Computed values

* charge-compensated Sc-doped tetragonal HfO2 (P42/nmc) with Sc on 6.25% of cation sites and vacancies on 1.56% of O sites, in-plane cell vectors of the polar phase's (111) plane scaled by -2% biaxial strain, own orientation of lowest energy, one special quasi-random Hf30Sc2O63 cell: r²SCAN+rVV10 (remark: the tetragonal cell is distorted, and is tetragonal only on average) average Bader charge of Sc 2.13 e, average Bader charge of Hf 2.73 e, average Bader charge of O -1.37 e
* antipolar orthorhombic (Pbca) Hf0.5Zr0.5O2 with Sc on 12.5% of the cation sites and Ta on 12.5% of the cation sites, stress-free, one quasi-random Hf12Zr12Sc4Ta4O64 cell: r²SCAN+rVV10 average Bader charge of Sc 2.13 e, average Bader charge of Hf 2.73 e, average Bader charge of Zr 2.69 e, average Bader charge of Ta 3.04 e, average Bader charge of O -1.34 e
* charge-compensated Sc-doped tetragonal HfO2 (P42/nmc) with Sc on 12.5% of cation sites and vacancies on 3.12% of O sites, in-plane cell vectors of the polar phase's (001) plane scaled by -2% biaxial strain, own orientation of lowest energy, one special quasi-random Hf28Sc4O62 cell: r²SCAN+rVV10 (remark: the tetragonal cell is distorted, and is tetragonal only on average) average Bader charge of Sc 2.11 e, average Bader charge of Hf 2.73 e, average Bader charge of O -1.37 e
* P21/c HfO2 with 12.5% of the cations replaced by Sc and 12.5% by Nb, unstressed, disorder represented by a single Hf24Sc4Nb4O64 quasirandom cell: r²SCAN+rVV10 average Bader charge of Sc 2.12 e, average Bader charge of Hf 2.72 e, average Bader charge of Nb 2.88 e, average Bader charge of O -1.33 e
* tetragonal (P42/nmc) Hf0.5Zr0.5O2 with Sc on 12.5% of the cation sites and Nb on 12.5% of the cation sites, stress-free, one quasi-random Hf12Zr12Sc4Nb4O64 cell: r²SCAN+rVV10 average Bader charge of Sc 2.14 e, average Bader charge of Hf 2.74 e, average Bader charge of Zr 2.70 e, average Bader charge of Nb 2.85 e, average Bader charge of O -1.33 e
* wurtzite AlN doped with Sc (50% of all cation sites), with the dopants filling adjacent c-planes in sequence, Al24Sc24N48 periodic cell, no epitaxial constraint, relaxed lattice: r²SCAN+rVV10 average Bader charge of Sc 1.85 e, average Bader charge of Al 2.48 e, average Bader charge of N -2.17 e
* scandium- and tantalum-codoped ZrO2, space group Pbcn (No. 60), cation-site fractions 12.5% Sc and 12.5% Ta, unstressed, disorder represented by a single Zr24Sc4Ta4O64 quasirandom cell: r²SCAN+rVV10 average Bader charge of Sc 2.14 e, average Bader charge of Zr 2.70 e, average Bader charge of Ta 3.04 e, average Bader charge of O -1.34 e
* polar orthorhombic (Pca21) Hf0.5Zr0.5O2 with Sc on 6.25% of the cation sites and compensating vacancies on 1.56% of the O sites, clamped to the polar phase's (001) plane at -2% biaxial strain, in its own lowest orientation, one quasi-random Hf15Zr15Sc2O63 cell: r²SCAN+rVV10 average Bader charge of Sc 2.11 e, average Bader charge of Hf 2.73 e, average Bader charge of Zr 2.69 e, average Bader charge of O -1.35 e
* non-polar orthorhombic (Pbcn) Hf0.5Zr0.5O2 with Sc on 6.25% of the cation sites and compensating vacancies on 1.56% of the O sites, stress-free, one quasi-random Hf15Zr15Sc2O63 cell: r²SCAN+rVV10 average Bader charge of Sc 2.12 e, average Bader charge of Hf 2.73 e, average Bader charge of Zr 2.70 e, average Bader charge of O -1.36 e
* P21/c ZrO2 with 6.25% of the cations replaced by Sc and 6.25% by V, unstressed, disorder represented by a single Zr28Sc2V2O64 quasirandom cell: r²SCAN+rVV10 average Bader charge of Sc 2.12 e, average Bader charge of Zr 2.68 e, average Bader charge of V 2.36 e, average Bader charge of O -1.31 e
* Hf0.5Zr0.5O2 in the centrosymmetric orthorhombic Pbcn structure with scandium substituting for 6.25% of the cations and fluorine for 3.12% of the anions, unstressed, disorder represented by a single Hf15Zr15Sc2O62F2 quasirandom cell: r²SCAN+rVV10 average Bader charge of Sc 2.15 e, average Bader charge of Hf 2.74 e, average Bader charge of Zr 2.70 e, average Bader charge of O -1.36 e, average Bader charge of F -0.82 e
* charge-compensated Sc-doped tetragonal ZrO2 (P42/nmc) with Sc on 6.25% of cation sites and vacancies on 1.56% of O sites, in-plane cell vectors of the polar phase's (001) plane scaled by -1% biaxial strain, own orientation of lowest energy, one special quasi-random Zr30Sc2O63 cell: r²SCAN+rVV10 average Bader charge of Sc 2.12 e, average Bader charge of Zr 2.69 e, average Bader charge of O -1.35 e
* wurtzite AlN doped with Sc (41.7% of all cation sites), with the dopants filling adjacent c-planes in sequence, Al28Sc20N48 periodic cell, no epitaxial constraint, relaxed lattice: r²SCAN+rVV10 average Bader charge of Sc 1.85 e, average Bader charge of Al 2.49 e, average Bader charge of N -2.22 e
* Hf-doped rocksalt Al0.75Sc0.25N with Hf on 18.8% of cation sites and charge-compensating cation vacancies on 6.25%, unstressed, disorder represented by a single Al24Sc12Hf9N48 quasirandom cell: r²SCAN+rVV10 average Bader charge of Sc 1.89 e, average Bader charge of Al 2.52 e, average Bader charge of Hf 2.37 e, average Bader charge of N -2.18 e
* charge-compensated Sc-doped tetragonal ZrO2 (P42/nmc) with Sc on 6.25% of cation sites and vacancies on 1.56% of O sites, unstressed, disorder represented by a single Zr30Sc2O63 quasirandom cell: r²SCAN+rVV10 average Bader charge of Sc 2.12 e, average Bader charge of Zr 2.70 e, average Bader charge of O -1.35 e
* tetragonal P42/nmc ZrO2 co-doped with Sc on 3.12% of cation sites and Cl on 1.56% of anion sites, unstressed, disorder represented by a single Zr31ScO63Cl quasirandom cell: r²SCAN+rVV10 average Bader charge of Sc 2.07 e, average Bader charge of Zr 2.69 e, average Bader charge of O -1.35 e, average Bader charge of Cl -0.70 e